Simulation summary

formula  space group  system  method  remark  result
RhAl  Pm-3m  Ge migration by the vacancy mechanism, on Rh's site, paired with a vacancy of Rh  r²SCAN  -  net atomic charge of Ge from Bader analysis, lowest-energy state -1.43 e; m_Ge, lowest-energy state 0 Bohr magnetons; ΔV_rel (ground state) 1.7 Å³; nearest germanium-aluminum separation in the lowest-energy state 2.62 Å; nearest germanium-rhodium separation in the lowest-energy state 2.95 Å
hydroxylated m-HfO2(-111) with 2.3 terminal and 2.3 bridging OH groups per nm²  -  gain peak (mostly the O-H stretch of hydrogen-bonded OH bonded to two Hf) in the infrared difference spectrum (after less before, reacting groups only, field normal to the surface, 20 cm-1 line width) of the step O-H* + ZrCl4 → O-ZrCl3* + HCl, A_cell = 1.3 nm²  r2SCAN+rVV10  such values missed their lab check in r2SCAN+rVV10; the product may have lower forms  harmonic wavenumber 3073 1/cm
zinc blende GaN with Be on 8.33% of the cation sites and Hf on 8.33% of the cation sites  -  stress-free, one quasi-random Ga40Be4Hf4N48 cell  r2SCAN+rVV10  not checked against measurements  ΔE relative to wurtzite 7.0 meV per formula unit
polar orthorhombic (Pca21) ZrO2 with Al on 3.12% of the cation sites and H on 1.56% of the anion sites  -  σ = 0, Zr31AlO63H SQS (one configuration), monodomain, direction 1 = longest axis, direction 3 = +P defined from the fluorite structure  LDA  not checked against measurements  stiffness tensor element c44 86 GPa; stiffness tensor element c55 89 GPa; stiffness tensor element c66 127 GPa
Ge(111) whose top Ge atoms each carry one Cl, after 2.4 O per nm² have adsorbed  -  A = 1.25 nm² per surface cell  r2SCAN+rVV10  a rebuilt layer, which a real surface needn't reach; this method missed its lab check on level shifts  valence band edge of the top half of the slab, referenced to the vacuum level -6.18 eV; E_LUMO − E_vac for the upper half of the slab -5.31 eV
restructured fluorinated (10-10)-oriented wurtzite ZnO surface with F, after exchanging 2.2 × 10¹⁴ O atoms/cm² for 2 F apiece  -  reaction O(surface) + F2(g) → 2 F(surface) + 1/2 O2(g), A = 1.34 nm² per surface cell  RPBE//r2SCAN+rVV10  not checked against measurements; a rebuilt layer, which a real surface needn't reach  mean energy of reaction for building up this coverage from zero -3.12 eV
beta-Si3N4  P63/m  vanadium (V, which isn't a vacancy) on Si's site, charge -1, spin 1, about Cs symmetry, nucleus: Si with 4 N at 1.67 to 1.75 Å, 3.07 Å from the atom with the most spin, mean of 2 alike  PBEsol on HSE06 geometries  -  ∫(ρ↑ − ρ↓) dV over the atom's Voronoi cell 0.014 electrons
amorphous In-Ga-Zn oxide (In:Ga:Zn = 2:3:1)  -  O atom (neighbours Ga at 1.96 Å (which has 5 O), Zn at 1.98 Å (4 O), In at 2.07 Å (5 O), In at 2.48 Å (6 O)), defect-free, quenched sample 2, 1 eV broadening, energy scale calibrated to ZnO's measured peak  r2SCAN with half a core hole  not checked against measurements; a learned potential made the glass  O K-edge XAS peak cross-section (1st of 3 peaks) 1.00 Mb; O K-edge XAS peak cross-section (peak 2 of 3) 0.93 Mb; O K-edge XANES peak cross-section (peak 3 of 3) 0.53 Mb
C2H4 on the (100) surface of rhodium  -  -  optB88-vdW//rev-vdW-DF2  the same calculation in rev-vdW-DF2 missed its lab check on binding energies  adsorption Gibbs free energy ΔG_ads(T, p) at T = 200 °C and p = 10 Pa, harmonic approximation -0.23 eV; adsorption Gibbs free energy ΔG_ads(T, p) at T = 300 °C and p = 10 Pa, harmonic approximation 0.00 eV; adsorption Gibbs free energy ΔG_ads(T, p) at T = 400 °C and p = 10 Pa, harmonic approximation 0.24 eV
MgO  -  O self-interstitial, Td configuration in charge state -2  PBEsol at r2SCAN's lattice  -  average distance between the defect O atom and 4 neighboring Mg atoms 1.836 Å
monoclinic ZrO2  P2_1/c, monoclinic  complex of Ga on the Zr site and Ta on the Zr site, charge -1, spin 1/2, about C1 symmetry, nucleus: Zr with 7 O at 2.04 to 2.28 Å, 3.42 Å from the atom with the most spin  r2SCAN on HSE06 geometries  not checked against measurements  ⁹¹Zr quadrupole coupling constant CQ -22.0 MHz
t-phase HfO2 (P42/nmc) doped with 6.25% Al (cation-site basis) and 3.12% H (anion-site basis)  -  fully relaxed, single Hf30Al2O62H2 SQS  r2SCAN+rVV10  -  Bader charge of Al (average) 2.59 e; Bader charge of Hf (average) 2.73 e; Bader charge of O (average) -1.38 e; Bader charge of H (average) -0.62 e